- ilmenite-type NaMnCl3, (0001) slab, 12.3 Å film: r2SCAN magnetic moment 1.0 μB/atom
- MnRh5In4 (P4/mmm), (110) surface, 6.7 Å film: PBEsol magnetic moment 0.4 μB/atom
- orthorhombic RuCo2Ni3Al6 (Pmm2): TM magnetic moment 0.1 μB/atom
- trigonal CoAgAl2 (P-3m1): r2SCAN magnetic moment 0.3 μB/atom
- tetragonal IrRhCo2 (I-4m2): vdW-DF-cx magnetic moment 0.6 μB/atom
- tetragonal PuOs2Si2 (I4/mmm): PBEsol+SOC magnetic moment 0.9 μB/atom
- monoclinic Mn2SbVO6 (P21/c): HSE06 (remark: not the ground state) magnetic moment 1.2 μB/atom
- Fe3Pt2, (001)-oriented film, about 9 Å thick ({100} on the underlying cubic axes), with Ru for the outermost Fe: r2SCAN magnetic moment 1.5 μB/atom
- Nb7Mn6 (R-3m): r2SCAN (remark: doubtful: two programs disagree under PBEsol) magnetic moment 0.8 μB/atom
- cubic Mn3FeAu8Zn4 (Pm-3m): PBEsol magnetic moment 0.9 μB/atom
- Mn2Ga2Sn (P-3m1), (10-10) surface, 7.5 Å film: r2SCAN magnetic moment 1.4 μB/atom
- FePd3Cu (Cmcm), (100) surface, 3.9 Å film: LDA magnetic moment 0.9 μB/atom
- orthorhombic NiMoO4 (Cmcm): r2SCAN+rVV10 magnetic moment 0.3 μB/atom
- Pt2Fe2NiSi2 (Cm): HSE06 magnetic moment 0.9 μB/atom
- TaVRuAl (F-43m), (110) surface, 6.6 Å film: r2SCAN magnetic moment 0.5 μB/atom
- tetragonal Rh2Co3 (I4/mmm), (101) slab, 5.1 Å film: PBEsol magnetic moment 1.3 μB/atom
- MnAl2Ge, (001)-oriented film, about 8 Å thick (on the ordered crystal's own axes), with Ga for the outermost Al: r2SCAN magnetic moment 0.8 μB/atom
- Cr4Ru8BeSn3 (Pm-3m): r2SCAN (remark: not the ground state) magnetic moment 0.5 μB/atom
- Na3FeSiCO7 (P21/m): r2SCAN (remark: not the ground state) magnetic moment 0.4 μB/atom
- RbCo3O6, (010)-oriented film, about 13 Å thick (on the ordered crystal's own axes), with Ir for the outermost Co: HSE06 magnetic moment 0.2 μB/atom
- orthorhombic MnFe2Ga (Immm), (010) slab, 4.0 Å film: PBEsol+SOC magnetic moment 2.0 μB/atom
- hexagonal Mn4AlC2As (P-6m2): HISS magnetic moment 1.4 μB/atom
- tetragonal SrCo2PAs (I4mm): HSE06 magnetic moment 0.4 μB/atom
- rhombohedral PdNiF2 (R-3m), (11-20) slab, 5.7 Å film: HSE06 magnetic moment 0.2 μB/atom